Calculated properties

Mg₂ZnSSe₂ in Imm2
functional: HLE16
calculated smallest direct gap: 3.562 eV

YSi2NbO8 in I-4m2, on the lattice of LaSi2NbO8
functional: LAK
calculated smallest direct gap: 2.816 eV